r²SCAN run on TaCoRu2 (Fm-3m) finished: ρ_calc = 12.87 g/cm^3, energy relative to competing phases = 145 meV/atom, atomisation energy per atom = 6.44 eV per atom
r²SCAN run on Ba3RuO5 (P21/m) finished: ρ_calc = 6.55 g/cm^3, energy relative to competing phases = 13 meV/atom, atomisation energy per atom = 5.34 eV per atom, total DOS at the Fermi energy = 0.26 per eV per atom
r²SCAN run on Sm2Co2Si2B (C2/m, no. 12) finished: ρ_calc = 7.08 g/cm^3, energy relative to competing phases = 29 meV/atom, total DOS at the Fermi energy = 0.42 per eV per atom
r2SCAN+rVV10 run on YBiIrSe5 (C2/m, no. 12) finished: ρ_calc = 7.81 g/cm^3, energy relative to competing phases = 110 meV/atom, atomisation energy per atom = 4.37 eV per atom
r2SCAN+rVV10 run on Fe4S3 (P21/m) finished: ρ_calc = 4.62 g/cm^3, energy relative to competing phases = 104 meV/atom, atomisation energy per atom = 4.48 eV per atom
r2SCAN+rVV10 run on LiZnBeAlO4 (I-4) finished: ρ_calc = 3.83 g/cm^3, energy relative to competing phases = 53 meV/atom, atomisation energy per atom = 5.42 eV per atom
r²SCAN run on Nb5CuB3 (Pm, no. 6) finished: ρ_calc = 7.98 g/cm^3, energy relative to competing phases = 38 meV/atom, atomisation energy per atom = 6.63 eV per atom, total DOS at the Fermi energy = 0.33 per eV per atom
r²SCAN run on Ta2WSi (P42/nbc) finished: ρ_calc = 14.79 g/cm^3, energy relative to competing phases = 96 meV/atom, atomisation energy per atom = 7.52 eV per atom, total DOS at the Fermi energy = 0.32 per eV per atom
r²SCAN run on FeRu6Sn14 (Im-3m, no. 229) finished: ρ_calc = 9.17 g/cm^3, energy relative to competing phases = 83 meV/atom, atomisation energy per atom = 4.27 eV per atom, total DOS at the Fermi energy = 0.28 per eV per atom
vdW-DF-cx run on SiS2 (P42/nmc, no. 137) finished: ρ_calc = 2.47 g/cm^3, energy relative to competing phases = 44 meV/atom; vs measured: SiS2 (orthorhombic, Ibam): density = 2.04 g/cm³
r²SCAN run on ordered Sc0.2Ga0.8N (Pmn21, no. 31) finished: ρ_calc = 5.67 g/cm^3, energy relative to competing phases = 61 meV/atom, atomisation energy per atom = 4.83 eV per atom
r²SCAN run on Ba2InF7 (P21/c, no. 14) finished: ρ_calc = 5.39 g/cm^3